DFT results

Compound	Space group	Case	Functional	Remark	Result
monoclinic gallia	-	Cl_O–Li_Ga center, charge +1, spin 1, on the Ga site with 4 O at a mean 1.84 Å and the O site with 3 Ga at a mean 1.91 Å, about Cs symmetry, nucleus: Ga with 6 O at 1.93 to 2.07 Å, 1.99 Å from the atom with the most spin, mean of 2 alike	PBEsol on HSE06 geometries	-	nuclear quadrupole coupling constant (NQCC) of gallium-69 12.0 MHz; Voronoi atomic spin population ρ -0.005 electrons
gallium(III) nitride	-	Sc_Ga–v_Ga center, charge 0, spin 3/2, about Cs symmetry, nucleus: Ga with 4 N at 1.93 to 1.95 Å, 3.89 Å from the atom with the most spin	PBEsol on HSE06 geometries	-	nuclear quadrupole coupling constant (NQCC) of gallium-69 7.67 MHz; Voronoi atomic spin population ρ 0.001 electrons
4H-silicon carbide	P6_3mc	Ga_Si–Ti_Si center, 4H polytype, charge 0, spin 1/2, on the hexagonal site of Si and the quasi-cubic site of Si, about Cs symmetry, nucleus: Ga with 4 C at 1.98 to 2.05 Å, part of the defect, 2.02 Å from the atom with the most spin	DD-PBE0 on HSE06 geometries	probably depends on the cell's size	nuclear quadrupole coupling constant (NQCC) of gallium-69 21.3 MHz; Voronoi atomic spin population ρ 0.026 electrons
alpha-Al2O3	R-3c	Ga on Al's site next to N on O's site, charge +2, spin 1/2, about C1 symmetry, nucleus: Ga with 5 O at 1.82 to 2.13 Å, part of the defect, 2.64 Å from the atom with the most spin	r2SCAN on HSE06 geometries	-	nuclear quadrupole coupling constant (NQCC) of gallium-69 30.7 MHz; Voronoi atomic spin population ρ 0.003 electrons
rutile titania	P4_2/mnm	Ga_Ti–Ga_Ti center, charge -1, spin 1/2, about C2 symmetry, nucleus: Ga with 6 O at 1.93 to 2.04 Å, part of the defect, 2.04 Å from the atom with the most spin, mean of 2 alike	DD-PBE0 on HSE06 geometries	this charge is never the stable one	nuclear quadrupole coupling constant (NQCC) of gallium-69 -10.5 MHz; Voronoi atomic spin population ρ -0.006 electrons
aluminum nitride	-	Ga_Al–N_i center, charge +1, spin 1, about Cs symmetry, nucleus: Ga with 4 N at 1.89 to 1.96 Å, part of the defect, 1.96 Å from the atom with the most spin	HSE06 hybrid DFT	-	nuclear quadrupole coupling constant (NQCC) of gallium-69 47.7 MHz; η_EFG 0.28; Voronoi atomic spin population ρ 0.030 electrons; s-projected spin magnetization within the atom's PAW sphere 0.005 electrons; spin-up minus spin-down p occupation in the atom's PAW sphere 0.024 electrons; atomic d spin population ρ_d (PAW sphere) 0.014 electrons
IGZO	P2/m	Hf_In–Zn_Ga center, Ga and Zn ordered in rows, charge +1, spin 1/2, on the In site with 6 O at a mean 2.19 Å, about Cs symmetry, nucleus: Ga with 5 O at 1.88 to 1.99 Å, 1.94 Å from the atom with the most spin	PBEsol on HSE06 geometries	not a gapped ground state in this method	nuclear quadrupole coupling constant (NQCC) of gallium-69 16.6 MHz; Voronoi atomic spin population ρ -0.005 electrons